PBEsol predicts that the (10-10) surface of HfZr2N3 (P-3m1) (8.3 Å film) has a mean nearest-neighbour (NN) spacing of 2.140 Å, a film thickness (nucleus to nucleus) of 7.037 Å and a min. internuclear distance of 2.019 Å. PBE gives the B19 MoIr (100) surface (#51) (d_slab = 6.7 Å) a mean nearest-neighbour (NN) spacing of 2.661 Å, a film thickness (nucleus to nucleus) of 4.336 Å and a min. internuclear distance of 2.653 Å. PBE predicts that the (11-20) surface of TiAl4 (R-3m) (8.8 Å film) has a mean nearest-neighbour (NN) spacing of 2.745 Å, a film thickness (nucleus to nucleus) of 7.109 Å and a min. internuclear distance of 2.726 Å. PBEsol gives the (110) surface of CeHfN2 (P4/mmm) (7.1 Å film) a mean nearest-neighbour (NN) spacing of 2.274 Å, a film thickness (nucleus to nucleus) of 4.992 Å and a min. internuclear distance of 2.088 Å. r2SCAN gives the Zn₂SnO₄ (010) surface (#55) (d_slab = 14.6 Å) a mean nearest-neighbour (NN) spacing of 1.943 Å, a film thickness (nucleus to nucleus) of 12.25 Å and a min. internuclear distance of 1.874 Å. PBE predicts that the IrPd (10-11) surface (#166) (d_slab = 4.8 Å) has a mean nearest-neighbour (NN) spacing of 2.637 Å, a film thickness (nucleus to nucleus) of 3.893 Å and a min. internuclear distance of 2.574 Å. PBE predicts that the (0001) surface of C40 CrSi2 (P6222) (8.5 Å film) (remark: doubtful) has a mean nearest-neighbour (NN) spacing of 2.398 Å, a film thickness (nucleus to nucleus) of 6.463 Å and a min. internuclear distance of 2.338 Å. r2SCAN+D3(BJ) predicts that a 2D slab of matlockite-type BiOI (2 monolayers) has a mean nearest-neighbour (NN) spacing of 2.686 Å, an out-of-plane distance between the outermost atoms of 15.48 Å and a mean interlayer distance of 9.321 Å.